With r²SCAN with spin-orbit coupling in second variation, we obtain for Mn<sub>3</sub>Sb<sub>2</sub> (space group Ibam) a r2SCAN orbital moment on the atom with the largest magnetic moment of 0.020 μB. With r²SCAN+rVV10, we obtain for MnFeGe (space group P-3m1) a largest site-resolved magnetic moment of 3.67 μB, a saturation magnetization of 0.48 T, a magnitude of the spin polarization at the Fermi level of 32 % and an E(lowest non-FM order) − E(FM) of -27 meV per magnetic atom. Calculations on Cs4Bi2MnCl12 (space group R-3m) with r²SCAN+U+rVV10 yield a crystal density of 4.01 g/cm^3 and an energy relative to competing phases of -1 meV/atom. Calculations on Hf<sub>2</sub>GeO<sub>6</sub> (space group C2/c) with HSE yield a computed band gap of 4.98 eV. With HSE, we obtain for thortveitite-type Sc2Ge2O7 (space group C2/m) a mean atomic volume of 12.5 Å3/atom. With r²SCAN, we obtain for NiHfAs (space group Pnma) a mean atomic volume of 14.9 Å3/atom. With HSE, we obtain for KSiBS<sub>4</sub> (space group I222) a computed smallest direct gap of 4.18 eV. With GGA-PBE, we obtain for TmPd5In4 (space group R-3m) (remark: 4f levels left out) a computed band gap of 0.00 eV. With r²SCAN, we obtain for ordered K<sub>0.25</sub>Na<sub>0.75</sub>Si (space group Cc) a net magnetization of 0.00 μ_B/atom. Calculations on BiTlF<sub>4</sub> (space group P4/mmm) with r²SCAN yield a formation energy per atom of -2.36 eV atom⁻¹. Calculations on SnLi<sub>5</sub> (space group Immm) with r²SCAN yield a formation energy per atom of -0.33 eV atom⁻¹. With r²SCAN+rVV10, we obtain for perovskite potassium nickel trifluoride (space group Pm-3m) an energy relative to competing phases of -27 meV/atom. Calculations on NiAgCs<sub>2</sub>F<sub>6</sub> (space group Cmmm) with r²SCAN+U yield a formation energy per atom of -2.34 eV atom⁻¹. With GGA-PBEsol, we obtain for TcMnIr2 (space group Pmma) a formation energy per atom of -0.27 eV atom⁻¹. Calculations on antiperovskite Mg<sub>3</sub>SbN with AFQMC on cohesion (against r²SCAN+rVV10) yield an auxiliary-field quantum Monte Carlo correction to the cohesive energy of -0.11 eV atom⁻¹. Calculations on GdIrSn (space group P-62m) with r²SCAN+rVV10 (remark: the magnetic order is undecided) yield a net magnetization of 2.43 μ_B/atom. Calculations on BeRuTi (space group Pnma) (no spin) with r²SCAN yield a formation energy per atom of -0.37 eV atom⁻¹. With r²SCAN, we obtain for thorium pyrophosphate (space group R-3m) a net magnetization of 0.00 μ_B/atom. Calculations on Bi<sub>3</sub>MgCa<sub>2</sub>Cs<sub>3</sub> (space group Cmme) with HSE yield a computed band gap of 1.41 eV. With r²SCAN, we obtain for NiY<sub>4</sub>Sb<sub>4</sub> (space group Immm) a crystal density of 6.14 g/cm^3, an energy relative to competing phases of 34 meV/atom, an atomisation energy per atom of 4.71 eV atom⁻¹ and an electronic DOS g(E<sub>F</sub>) of 0.12 per eV per atom. Calculations on Bi2InS4Cl (space group C2/m) with r²SCAN+rVV10 yield a mean atomic volume of 23.2 Å3/atom. Calculations on alpha-zirconium nitride iodide (space group Pmmn) with vdW-DF3-opt2 yield a mean atomic volume of 24.1 Å3/atom. With GGA-PBE, we obtain for Mg2Cu3Zn (space group R-3m) a net magnetization of 0.00 μ_B/atom. Calculations on SmZnSb2 (space group P4/nmm) with r²SCAN yield a formation energy per atom of -0.64 eV atom⁻¹.